DFT results

According to DFT (PBEsol), the (0001) surface of C1 Hf3 Ti2 [P63/mmc] has a surface energy σ of 1.80 J/m².
According to r2SCANh, Ga14 In1 O24 Sb1 [P1] has a net spin moment of 0.00 Bohr magnetons per atom.
At the HSE06 hybrid DFT level, Hg7 Mo1 P13 [P-3] shows a calculated electronic band gap of 0.60 eV.
According to HSE06 hybrid DFT, Br2 I4 La1 Y1 [C2] has a net spin moment of 0.00 Bohr magnetons per atom.
According to r2SCAN meta-GGA, Al1 As2 Cd1 In1 S2 Zn1 [P21] has a volume of 23.8 A^3/atom.
At the HSE06 hybrid DFT level, Cu7 Ga1 K40 O16 Se8 [Imm2] shows a calculated electronic band gap of 1.94 eV.
At the r2SCAN+rVV10 level, Nb2 O8 Rb1 Ta1 [P1] shows a ΔHf of -2.94 eV atom⁻¹.
According to r2SCAN meta-GGA, the (001) surface of Hf2Ta4Rh7Sb6As [P1] (remark: may be polar) has a surface energy σ of 1.69 J/m².
According to r2SCAN meta-GGA, Rb3AgMg4(PO4)4·4H2O [P1] has a net spin moment of 0.00 Bohr magnetons per atom.
According to r2SCAN+rVV10, the (10-1) surface of Ag2 Cd1 Se4 Sn1 [Pm] has a surface energy σ of 0.38 J/m².
According to r2SCAN+rVV10, As1 Co2 Sb1 [P-6m2] has a density of 8.78 g/cc, an energy above the lowest-energy combination of other phases of 108 meV atom⁻¹, a cohesive energy (E_coh) of 4.03 eV atom⁻¹ and a total DOS at the Fermi energy of 0.59 per eV per atom.
According to r2SCAN meta-GGA, the (21-1) surface of Os1 Re1 Si3 W1 Zr3 [Pm] has a surface energy σ of 2.48 J/m².
According to r2SCAN meta-GGA, Au2Zr5N4 [P-3m1] has a shear modulus of 81 GPa and a Young modulus of 213 GPa.
According to r2SCAN meta-GGA, As1 N1 Zr1 [Cmcm] has a density of 5.31 g/cc, an energy above the lowest-energy combination of other phases of 105 meV atom⁻¹, a cohesive energy (E_coh) of 5.65 eV atom⁻¹ and a total DOS at the Fermi energy of 0.15 per eV per atom.
At the r2SCAN meta-GGA level, Ti2TaCN2 [P63/mmc] shows a net spin moment of 0.00 Bohr magnetons per atom.
At the r2SCAN meta-GGA level, F1 K3 Te1 [Pm-3m] shows a net spin moment of 0.00 Bohr magnetons per atom.